First-principles data

[PET-MAD-S 1.6 (machine-learned potential)] YAg₅ (F-43m), V_Y[0] defect, Ag-rich limit, 24-atom supercell: formation enthalpy = 1.79 eV
[HSE] Zr₅AlSn₃ (P6₃/mcm), V_Zr[0] defect (7-fold site), 36-atom cell, chemical potentials of the pure elements (remark: doubtful: it includes the strain energy of another functional's geometry): formation enthalpy = 2.66 eV
[PET-OMat-S (machine-learned potential)] InGa₂Al₄P₇ (Imm2), In_P[0] defect (site 7 of 7), 28-atom cell, chemical potentials of the pure elements: formation enthalpy = 2.49 eV
[DFT-LDA] SnBr₂ (Pnma), V_Br[0] defect (2-fold site), Sn-rich limit, 24-atom supercell (remark: doubtful: it includes the strain energy of another functional's geometry): formation enthalpy = 1.53 eV
[HSE] Y₂NiSi₃ (P6/mmm), V_Y[0] defect (next to 12 Si), 24-atom cell, chemical potentials of the pure elements (remark: doubtful: it includes the strain energy of another functional's geometry): formation enthalpy = 4.61 eV
[HSE] Ta₂W₄CN₅ (P3m1), V_N[0] defect (site 5 of 5), 48-atom cell, chemical potentials of the pure elements (remark: doubtful: it includes the strain energy of another functional's geometry): formation enthalpy = 3.46 eV
[GGA-PBEsol] Na2ZrF6 (P-31m), neutral Na vacancy, 27-atom cell, from the pure elements: formation enthalpy = 6.79 eV
[HSE] CaMg₆Cu₆ (C2/m), V_Cu[0] defect (site 2 of 2), 26-atom cell, chemical potentials of the pure elements (remark: doubtful: it includes the strain energy of another functional's geometry): formation enthalpy = 1.15 eV
[MS0] Co₃CuAl₂ (P4mm), V_Al[0] defect (next to 4 Al, 9 Co and 1 Cu), 24-atom cell, chemical potentials of the pure elements (remark: doubtful: it includes the strain energy of another functional's geometry): formation enthalpy = 2.57 eV
[GGA-PBEsol] NbCuAl₂ (P4/mmm), Nᵢ[0] defect, 32-atom cell, chemical potentials of the pure elements: formation enthalpy = 0.01 eV
[r²SCAN+SOC] K₄AuCuAs₂ (C2/m), V_Cu[0] defect, 32-atom cell, chemical potentials of the pure elements (remark: doubtful: it includes the strain energy of another functional's geometry): formation enthalpy = 0.94 eV
[PET-OMat-S (machine-learned potential)] TiRh₂Ni (P4/mmm), Ni_Rh[0] defect, 32-atom cell, chemical potentials of the pure elements: formation enthalpy = 0.23 eV
[GGA-PBEsol] BaPt₂As₂ (I4/mmm), V_Pt[0] defect, 25-atom cell, chemical potentials of the pure elements: formation enthalpy = 1.41 eV
[rev-vdW-DF2] Hf₄ZrSe₅Te₅ (P3m1), V_Se[0] defect (site 3 of 5), 45-atom cell, chemical potentials of the pure elements: formation enthalpy = 3.27 eV
[r²SCAN+SOC] Hf₂TiCu₄Si₄ (C2/m), Ti_Cu[0] defect, 33-atom cell, chemical potentials of the pure elements (remark: doubtful: it includes the strain energy of another functional's geometry): formation enthalpy = 0.65 eV
[r²SCAN] NbW₂MoCo₈ (P3m1), V_W[0] defect (next to 12 Co, 1 Mo and 3 W), 36-atom cell, chemical potentials of the pure elements (remark: doubtful: the cells may be in different spin or electronic states, so their differences needn't come from the stated change): formation enthalpy = -1.01 eV